Compound & Space group & System & Method & Remark & Result \\
\hline
PtAuAg2 & C2/m & (010) surface plane, t_film = 4.2 Å & PBEsol & - & calculated band gap 0.00 eV \\
cesium octahydridotriborate & Cmcm & neutral V_B defect (5-fold site), 72-atom supercell, referenced to the pure elements & LDA & doubtful: it includes the strain energy of another functional's geometry & defect formation energy 2.58 eV \\
TiAg2Cu3Al4 & Cm & neutral V_Ag defect (13-fold site), 30-atom supercell, referenced to the pure elements & PET-OMat-S (machine-learned potential) & - & defect formation energy 0.56 eV \\
Mg2MnI6 & P-31m & - & r²SCAN & - & largest spin moment on one atom 4.631 μB \\
BaMgAuZn & R3m & (11-20) surface plane, t_film = 7.0 Å & r2SCAN+SOC & doubtful & density of states within about 0.2 eV of the Fermi level 0.601 states/eV per atom \\
ordered ZnSi0.5Ge0.5P2 & I-4 & - & AK13 & - & hole mass (harmonic mean over directions) 0.383 m_e \\
Ag6ZnGa5 & C2/m & (010) surface plane, t_film = 13.1 Å & r²SCAN & - & mean distance to the nearest neighbour 2.743 Å; distance between the film's outermost nuclei 11.69 Å; shortest distance between two atoms 2.653 Å \\
IrNiO4 & - & (001) thin film, roughly 10 angstroms thick, using the ordered phase's crystallographic axes, outermost oxygen atoms replaced by sulfur & HSE06 & doubtful: the cells may be in different spin or electronic states, so their differences needn't come from the stated change & electron affinity 5.64 eV \\